{"compound": "gaseous TeHEt", "system": "name: ethylhydridotellurium", "method": "binary-encounter-Bethe (BEB) theory on G0W0 levels//ωB97X-D3(BJ)", "remark": "this method missed its lab check", "maximum total electron ionization cross section σ_max [Å²]": 12.2}
{"compound": "gaseous Pt(cod)", "system": "name: (1,5-cyclooctadiene)platinum", "method": "binary-encounter-Bethe (BEB) theory on G0W0 levels//ωB97X-D3(BJ)", "remark": "not checked against measurements", "maximum total electron ionization cross section σ_max [Å²]": 31.3, "peak position of the electron-impact ionization cross section [eV]": 69}
{"compound": "gaseous SiMe2(NHSiMe3)", "system": "name: dimethyl(trimethylsilylamido)silicon", "method": "binary-encounter-Bethe (BEB) theory on G0W0 levels//ωB97X-D3(BJ)", "remark": "this method missed its lab check", "maximum total electron ionization cross section σ_max [Å²]": 25.9}
{"compound": "gaseous GeMe3(vinyl)", "system": "name: trimethyl(vinyl)germane", "method": "binary-encounter-Bethe (BEB) theory on Hartree-Fock orbitals with an ωB97M-V threshold", "remark": "this method missed its lab check", "maximum total electron ionization cross section σ_max [Å²]": 17.0}